Calculated properties

Formula, Space group, measured, Theory, Remark, Result
Li3TiCl6, "C2/m, monoclinic", -, r2SCAN+U+rVV10, the magnetic order is undecided, largest atomic moment 0.83 μB; magnetisation 0.06 T; lead of parallel spins over the best other order 0.0 meV per magnetic atom
ordered Cs0.5Li0.5MnSb, "P4mm, tetragonal", -, r2SCAN+rVV10, -, largest atomic moment 4.09 μB; magnetisation 0.00 T; lead of parallel spins over the best other order -305 meV per magnetic atom
iron diiodide, "P4_2/nmc, tetragonal", "FeI2 (CdI2 type, P-3m1): ordered moment 3.7 μB (for Fe)", r2SCAN+rVV10, -, largest atomic moment 3.39 μB; magnetisation 0.00 T; lead of parallel spins over the best other order -39 meV per magnetic atom
lithium osmate, "R-3c, rhombohedral", -, r2SCAN, -, largest atomic moment 1.04 μB; magnetisation 0.00 T; lead of parallel spins over the best other order -233 meV per magnetic atom
3R-tantalum disulphide, -, -, r2SCAN+rVV10, -, largest atomic moment 0.31 μB; size of the spin polarisation at Fermi level 55 %
LuPaPt2, "Fm-3m, cubic", -, r2SCAN, the magnetic order is undecided, largest atomic moment 0.41 μB; magnetisation 0.08 T; size of the spin polarisation at Fermi level 32 %; lead of parallel spins over the best other order 2.6 meV per magnetic atom
iron monouranate, "I4_1/amd, tetragonal", -, r2SCAN+U, -, largest atomic moment 3.72 μB; magnetisation 0.00 T; lead of parallel spins over the best other order -22 meV per magnetic atom
Ti2TcO6, "Imm2, orthorhombic", -, r2SCAN+U, -, largest atomic moment 1.55 μB; magnetisation 0.00 T; lead of parallel spins over the best other order -79 meV per magnetic atom